{"compound": "Al", "space_group": "Fm-3m", "system": "(001) surface, 16.1 Å film", "method": "LDA", "surface energy [J m-2]": 1.16, "observed": "Al (Fm-3m): mean surface energy = 0.98 J/m² (crystal-vapor)"}
{"compound": "AuIn2", "space_group": "P4/nmm", "system": "(100) surface, 5.3 Å film", "method": "PET-OMat-S (machine-learned potential)", "surface energy [J m-2]": 0.52}
{"compound": "hexagonal K3 P1(0001) surface", "space_group": "P6_3/mmc", "system": "14.6 Å film", "method": "PET-OMat-S (machine-learned potential)", "surface energy [J m-2]": 0.19}
{"compound": "Ga1 P1(110) surface", "system": "7.7 Å film", "method": "r2SCAN", "surface energy [J m-2]": 0.91, "observed": "surface energy = 1.9 J/m² (zinc-blende, (110) face)"}
{"compound": "rhombohedral Al1 Mg1 O4 Sc1(11-20) surface", "space_group": "R3m", "system": "8.2 Å film", "method": "rigid-ion Morse (force field)", "surface energy [J m-2]": 1.64}
{"compound": "trigonal B1 Ga1 N2(11-20) surface", "space_group": "P3m1", "system": "4.3 Å film", "method": "r2SCAN+rVV10", "remark": "doubtful: it includes the strain energy of another functional's geometry", "surface energy [J m-2]": 1.40}
{"compound": "tetragonal ordered Sc0.75Ga0.25N(100) surface", "space_group": "I4/mmm", "system": "4.5 Å film", "method": "LDA", "remark": "doubtful: it includes the strain energy of another functional's geometry", "surface energy [J m-2]": 1.31}
{"compound": "orthorhombic Al2 Ga2 N3 P1(110) surface", "space_group": "Fmm2", "system": "4.8 Å film", "method": "PBE", "surface energy [J m-2]": 1.65}
{"compound": "tetragonal ordered Ba0.5Sr0.5Si2(100) surface", "space_group": "I-4m2", "system": "6.7 Å film", "method": "PET-OMAD-S (machine-learned potential)", "surface energy [J m-2]": 0.77}
{"compound": "trigonal ordered In0.5Ga0.5Sb(11-20) surface", "space_group": "P3m1", "system": "8.9 Å film", "method": "PET-MAD-S 1.6+D3(BJ) (machine-learned potential)", "surface energy [J m-2]": 0.54}
{"compound": "tetragonal Co1 O4 Sr1 Y1(100) surface", "space_group": "I4mm", "system": "9.2 Å film", "method": "r2SCAN+rVV10", "remark": "doubtful: it includes the strain energy of another functional's geometry", "surface energy [J m-2]": 1.70}
{"compound": "monoclinic Al2 Cu1(001) surface", "space_group": "P2/m", "system": "13.1 Å film", "method": "LDA", "remark": "doubtful: it includes the strain energy of another functional's geometry", "surface energy [J m-2]": 1.17}
{"compound": "hexagonal Au2 Ba1(11-20) surface", "space_group": "P6/mmm", "system": "9.6 Å film", "method": "PBEsol", "surface energy [J m-2]": 0.73}
{"compound": "InGaSbAs", "space_group": "R3m", "system": "(11-20) surface, 6.6 Å film", "method": "PBE+D3(BJ)", "remark": "doubtful: it includes the strain energy of another functional's geometry", "surface energy [J m-2]": 0.55}
{"compound": "tetragonal As1 Fe2(001) surface", "space_group": "P4/nmm", "system": "11.5 Å film", "method": "PET-OMat-S (machine-learned potential)", "surface energy [J m-2]": 0.74}
{"compound": "LiCuO", "space_group": "I4/mmm", "system": "(110) surface, 18.1 Å film", "method": "RPBE", "remark": "doubtful: it includes the strain energy of another functional's geometry", "surface energy [J m-2]": 0.32}